Computed values

1. outward diffusion of O at the Ru(10-11) surface, the most weakly bound atom of an adsorbed layer of 15.1 O atoms/nm² (10 per cell), with the others left on the surface, from its most stable site 2.15 to 4.3 Å deep to that up to 2.15 Å deep: RPBE + harmonic transition-state theory on rescaled rev-vdW-DF2 geometries and vibrations (remark: not checked against measurements) log₁₀ rate constant (s⁻¹) at 200 °C 2.4, log₁₀ rate constant (s⁻¹) at 300 °C 4.3, log₁₀ rate constant (s⁻¹) at 400 °C 5.6